At the r2SCAN+rVV10 level, the 237Np Mössbauer spectrum of Cs2Cu2NpSe4 (C2/m) shows a Np Mössbauer isomer shift with respect to NpAl2 of 4 mm/s.